Simulation summary

LDA predicts that cation-deficient wurtzite Zn0.67Mg0.33O with 2.08% of cation sites vacant to compensate Si on 2.08% of cation sites (stress-free, one quasi-random Zn30Mg16SiO48 cell) (remark: not checked against measurements) has a static relative permittivity εr normal to c at constant strain of 7.93 and a static relative permittivity εr along c at constant strain of 8.88.
HSE06 predicts that wurtzite-structure GaN containing 25 at.% calcium and 12.5 at.% niobium relative to total cations (stress-free, one quasi-random Ga30Ca12Nb6N48 cell) (remark: not checked against measurements) has a static relative permittivity εr normal to c at constant strain of 11.83 and a static relative permittivity εr along c at constant strain of 14.24.